{"formula": "CaSn4Te5", "sg": "R-3m", "xc": "r2SCAN+rVV10", "bulk modulus [GPa]": 46}
{"formula": "In4S3", "sg": "Pnnm", "case": "temperature: 600, bands: hse06, carriers: electrons, doping: 19", "xc": "strained cells' stresses (r2SCAN)", "longitudinal modulus, as AMSET was given it [GPa]": 53}
{"formula": "Cd2AuAlS4", "sg": "I-42m", "case": "(001) surface plane", "xc": "DFT-r2SCAN", "surface energy [J/m²]": 0.5}
{"formula": "Sc2Ti4O11", "sg": "Cc", "xc": "Meep, on r2SCAN with the gap of HSE06", "efficiency of a flat lens's zone at 365 nm [%]": 86}